Simulation summary

Calculations on triclinic AlCsAs2Se5 (P1) with DD-r2SCANH with spin-orbit coupling yield a lowest direct band-to-band transition energy minus band gap in DD-r2SCANH of 0.35 eV.